Computed values

Crystal  Case  Method  Remark  Result
clean W(110) surface  surface W atom (bonded to 10 W, and to N of the adsorbate; level with the adsorbate-free surface's top heavy atom; one of 4 alike) beside adsorbed atomic N, at a coverage of 0.88/nm²  PBEsol ΔSCF on r²SCAN+rVV10 geometries  its lab check passed, but had no case like this  W 4f7/2 core-level binding energy relative to EF (calibrated against one experimental peak) 31.39 eV; W 4f7/2 binding energy shift relative to the substrate peak 0.00 eV
monoclinic HfO2(010) between W(110) electrodes with 5.6 more O per nm²  W atom (bonded to 2 O at 2.06 to 2.43 Å and 8 W at 2.60 to 3.27 Å; in the electrode's outer plane) in a stack  r²SCAN ΔSCF  atoms' shifts narrowly missed their lab check; one small model of the interface  W 4f7/2 core-level binding energy referenced to EF and calibrated against one experimental peak 31.06 eV; W 4f binding energy shift relative to the average peak position in the electrode interior -0.04 eV